Simulation summary

* monoclinic HfO₂, Cr-on-Hf substitution (CrHf), charge +1, spin 1/2, about C1 symmetry, nucleus: Cr with 6 O at 1.64 to 2.22 Å, part of the defect and with the most spin: PBEsol on HSE06 geometries (remark: transition-metal guests' couplings missed their lab check; the orbital term is left out, and may be large) Fermi contact hyperfine coupling of ⁵³Cr 26.7 MHz, chromium-53 anisotropic hyperfine coupling T (A∥ = a_iso + 2T) 25.7 MHz
* InGaZnO4 (P2/m), Cr on Ga's site, Ga and Zn ordered in rows, charge +2, spin 1/2, about Cs symmetry, nucleus: Cr with 5 O at 1.63 to 2.15 Å, part of the defect and with the most spin: HSE06 (remark: transition-metal guests' couplings missed their lab check; the orbital term is left out, and may be large) Fermi contact hyperfine coupling of ⁵³Cr 25.3 MHz, chromium-53 anisotropic hyperfine coupling T (A∥ = a_iso + 2T) 27.0 MHz
* beta-Ga₂O₃ (C2/m, no. 12), Cr-on-Ga substitution (CrGa), charge 0, spin 3/2, on the Ga site with 6 O at a mean 2.00 Å, about Cs symmetry, nucleus: Cr with 6 O at 1.96 to 2.04 Å, part of the defect and with the most spin: PBEsol on HSE06 geometries (remark: transition-metal guests' couplings missed their lab check; the orbital term is left out, and may be large) Fermi contact hyperfine coupling of ⁵³Cr 27.4 MHz, chromium-53 anisotropic hyperfine coupling T (A∥ = a_iso + 2T) -0.89 MHz
* Si-I, Cr interstitial complexed with B at a substitutional site (Crᵢ–B_Si), charge +1, spin 2, about Cs symmetry, nucleus: Cr with 1 B at 2.23 Å and 9 Si at 2.47 to 2.82 Å, part of the defect and with the most spin: HSE06 (remark: transition-metal guests' couplings missed their lab check; the orbital term is left out, and may be large) Fermi contact hyperfine coupling of ⁵³Cr 17.7 MHz, chromium-53 anisotropic hyperfine coupling T (A∥ = a_iso + 2T) 3.96 MHz
* beta-Si₃N₄ (P6₃/m, no. 176), Cr-on-Si substitution (CrSi), charge -1, spin 3/2, about Cs symmetry, nucleus: Cr with 4 N at 1.89 to 1.91 Å, part of the defect and with the most spin: DD-PBE0 on HSE06 geometries (remark: transition-metal guests' couplings missed their lab check; the orbital term is left out, and may be large) Fermi contact hyperfine coupling of ⁵³Cr 22.8 MHz, chromium-53 anisotropic hyperfine coupling T (A∥ = a_iso + 2T) 5.61 MHz